First-principles data

| Formula | System | Method | Remark | Mean N-In ICOHP (added N bonded to 2 In and 1 P, with at least one of those over 0.6 Å above it) [eV] | Mean N-In bond order ICOBI (added N bonded to 2 In and 1 P, with at least one of those over 0.6 Å above it) | Mean N-P ICOHP (added N bonded to 2 In and 1 P, with at least one of those over 0.6 Å above it) [eV] | Mean N-P bond order ICOBI (added N bonded to 2 In and 1 P, with at least one of those over 0.6 Å above it) |
|---|---|---|---|---|---|---|---|
| N/InP(110) with 1.4 N atoms nm⁻² adsorbed on the originally clean surface | 1.47 nm² slab cell | r²SCAN+rVV10 | a rebuilt layer, which a real surface needn't reach; from a provisional projection; this coverage is unstable against its neighbours, or a lower structure was missed | -3.87 | 0.59 | -10.44 | 1.18 |